First-principles data

crystal & space group & theory & result \\
\hline
Y2TiSnO7 & Imma & r2SCAN shifted to the HSE06 gap & photon energy at which the direct absorption coefficient reaches 1 μm⁻¹ 4.89 eV; computed absorption onset relative to the band gap 0.28 eV; photon energy at which the direct absorption coefficient reaches 10 μm⁻¹ 5.10 eV; direct-transition absorption coefficient α(589 nm) 0.00 per μm; ideal solar cell efficiency for a 0.5 μm thick absorber with direct absorption only 0.0 % \\
CaNi4P2 & R-3m & DFT (r2SCAN) & EFG Vzz (Ca) -1.23 ×10²¹ V/m²; calcium electric field gradient (EFG) asymmetry parameter 0.00; Ca quadrupolar coupling constant CQ (absolute value) 1.21 MHz; position of the highest-frequency peak in the calcium NQR spectrum 0.259 MHz; EFG Vzz (P) -0.79 ×10²¹ V/m²; phosphorus electric field gradient (EFG) asymmetry parameter 0.00 \\
KTlCdCl6 & P312 & r2SCAN+SOC & spin splitting of the valence band 8 meV; α (VB spin splitting) 0.05 eV Å; energy separation of the spin-split conduction bands 0.00 meV \\
HfFePtAl & F-43m & DFT (r2SCAN) & computed bandgap energy 0.00 eV \\
Na6Cl5F & C2/m & DFT (r2SCAN) & energy above the convex hull 43 meV atom⁻¹; cohesion energy 3.35 eV per atom; volumetric mass density 2.27 g/cm^3 \\
Hf6PtZn5 & Immm & DFT (r2SCAN) & Hf 5d PDOS at EF (states/eV/Hf atom) 1.00; Pt 5d PDOS at EF (states/eV/Pt atom) 1.04; Zn 3d PDOS at EF (states/eV/Zn atom) 0.014 \\
AcVO3 & Imma & r2SCAN+U & formation energy per atom -3.26 eV per atom \\
CePuIr2P2 & P-3m1 & DFT (r2SCAN) & shortest Ir–P distance 2.37 Å; shortest Pu–Ir distance 2.99 Å; shortest Ce–P distance 3.01 Å \\
Y5MgPd6 & Immm & DFT (r2SCAN) & g(EF) 0.53 per eV per atom \\
TiTe & P-6m2 & DFT (r2SCAN) & formation energy per atom -0.71 eV per atom \\
V2IrC & R-3m & DFT (r2SCAN) & hyperbolic window width 0.00 eV; mean ε2 over 800–2500 nm (interband only, no Drude term) 48 \\
Ba2Mg2Zn & C2/c & DFT (r2SCAN) & average QTAIM atomic volume of Ba 35.8 Å³; average QTAIM atomic volume of Mg 27.4 Å³; average QTAIM atomic volume of Zn 48.7 Å³ \\
ScFe6In6 & Immm & DFT (r2SCAN) & Sc atomic magnetic moment μ(Sc) -0.26 Bohr magnetons \\
C8H6Cl2HgN4 & P2/c & r2SCAN+rVV10 shifted to the HSE06 gap & photon energy at which the direct absorption coefficient reaches 1 μm⁻¹ 4.06 eV; computed absorption onset relative to the band gap 0.34 eV; photon energy at which the direct absorption coefficient reaches 10 μm⁻¹ 4.29 eV; direct-transition absorption coefficient α(589 nm) 0.00 per μm; ideal solar cell efficiency for a 0.5 μm thick absorber with direct absorption only 0.0 % \\
NaLiReCl6 & P-31c & DFT (r2SCAN) & net spin moment 0.00 μ_B/atom \\
C15H11NO4 & P-1 & r2SCAN+rVV10 & bulk modulus K 15 GPa \\
BaPdP & P21/c & hybrid DFT (HSE06) & computed bandgap energy 0.50 eV \\
C10H12N2O4Zn & P2/c & r2SCAN+rVV10 & electron effective mass at 9° from the c axis 3.1 m₀; me*[010] 5.0 m₀; effective electron mass at 9° to the a* axis 34 m₀ \\
Mg5RhPt4 & P4/mmm & DFT (r2SCAN) & EFG Vzz (Rh) 0.86 ×10²¹ V/m²; rhodium electric field gradient (EFG) asymmetry parameter 0.00 \\
Rb3As & P63/mmc & r2SCAN+rVV10 shifted to the HSE06 gap & computed absorption onset relative to the band gap 0.23 eV; photon energy at which the direct absorption coefficient reaches 10 μm⁻¹ 1.70 eV; direct-transition absorption coefficient α(589 nm) 19 per μm; ideal solar cell efficiency for a 0.5 μm thick absorber with direct absorption only 8.4 % \\
La4Cu5As8 & Amm2 & DFT (r2SCAN) & formation energy per atom -0.93 eV per atom \\
YScSe3 & R3c & hybrid DFT (HSE06) & computed lowest direct bandgap 2.51 eV; computed Eg^SOC 2.28 eV; computed direct gap Eg,dir with spin-orbit coupling included 2.39 eV \\
PrIrIn5 & P4/mmm & DFT (r2SCAN) & ε2 at 3 eV excluding the intraband (Drude) term 15; ε2 at 5 eV excluding the intraband (Drude) term 7.4 \\
Tl2RaS2 & R-3m & r2SCAN+rVV10 & energy above the convex hull 12 meV atom⁻¹; cohesion energy 3.66 eV per atom; volumetric mass density 7.26 g/cm^3; formation enthalpy with spin-orbit coupling -1.110 eV per atom \\
FeCoAl2 & I4/mmm & DFT (r2SCAN) & average partial charge on iron by Bader partitioning -1.63 e; average partial charge on cobalt by Bader partitioning -2.00 e; average partial charge on aluminum by Bader partitioning 1.81 e \\
Mg7Ag & Fm-3m & DFT (r2SCAN) & EFG Vzz (Ag) 0.00 ×10²¹ V/m² \\
Fe2NiCuN & P4/mmm & DFT (r2SCAN) & formation energy per atom -0.03 eV per atom \\
ernstburkeite (C2H30MgO18S2) & - & hybrid DFT (HSE06) & computed bandgap energy 7.25 eV \\
Na2CoMn2S6 & C2/m & DFT (r2SCAN) & Co 3d electron count per atom (filled states) 7.6; normalized first moment of the occupied Co 3d projected density of states about EF -2.23 eV; Mn 3d electron count per atom (filled states) 5.2; normalized first moment of the occupied Mn 3d projected density of states about EF -3.89 eV; S 3p electron count per atom (filled states) 4.8; normalized first moment of the occupied S 3p projected density of states about EF -3.65 eV \\
CoSbAsO6 & P-31c & r2SCAN+U & G 74.7 GPa; Young's modulus 193 GPa; Poisson's ratio σ 0.29; volumetric mass density 6.03 g/cm^3; inverse volume compressibility 143 GPa; universal anisotropy index (5G_V/GR + KV/KR − 6) 0.65 \\
BaLa3Te4 & Cmmm & r2SCAN+rVV10 & Ba 5p electron count per atom (filled states) 6.0; normalized first moment of the occupied Ba 5p projected density of states about EF -14.47 eV; La 5d electron count per atom (filled states) 2.2; La 4f electron count per atom (filled states) 0.2; normalized first moment of the occupied La 4f projected density of states about EF -2.09 eV; Te 5s electron count per atom (filled states) 1.6 \\
InNbTeO5(TeO3) & Pca21 & DFT (r2SCAN) & B/G 1.88; vl 4.65 km s⁻¹; transverse wave speed cT 2.60 km s⁻¹; average speed of sound 2.89 km s⁻¹; Debye temp. 362 K; minimum lattice thermal conductivity 0.97 W/m·K \\